{"compound": "Al2SbAs", "space_group": "P-4m2", "system": "Al-site Ca, chemically ordered alloy", "method": "r2SCAN+rVV10", "Q_Bader(Ca), q = -1 [e]": 1.39}